Calculated properties

compound & case & theory & IP [eV] \\
\hline
AgP$_{2}$BiSe$_{6}$ & 2D sheet, isotropic in-plane strain of +3% & PW91 & 5.76 \\